Simulation summary

As$_{2}$SSe$_{2}$ in R$\bar{3}$m, No. 166, biaxial ε$_{∥}$ = -3%, (0001) plane by vdW-DF-cx => calculated minimum direct band gap 0.546 eV
Al6PAs5 in P3m1 by HSE06 => calculated minimum direct band gap 2.554 eV